## HfNb3N4 in R-3m
GGA-PBEsol results
unit-cell edge length a: 3.115 Å
unit cell dimension c: 30.57 Å
mass per unit volume: 9.954 g/cc
average nearest-neighbor distance: 2.198 Å
shortest N–X distance (X in the first shell): 2.183 Å
maximum first-shell N–neighbour separation r_max: 2.219 Å